Computed values

Task: estimate the r2SCAN+rVV10 result for a free-standing (101) film of 6 cation layers cut from anatase (I41/amd) TiO2 (2×1 cell, bare, doped with 2 Ga for Ti and 1 O vacancy per 39 Å² cell, dopants in the second cation layer) (remark: this method missed its lab check).
Answer: Ga segregation energy from the middle of the slab, negative values favourable -0.006 eV per Ga

Q: What does r2SCAN+rVV10 give for an isolated slab of 6 cation layers cleaved from bulk rutile SnO₂ (P42/mnm) along the (110) plane (2×1 cell, bare, 2 Ga on Sn sites and 1 O vacancy per 43 Å² cell, dopants in the outermost cation layer) (remark: this method missed its lab check)?
A: The Ga segregation energy from the middle of the slab, negative values favourable is -0.592 eV per Ga.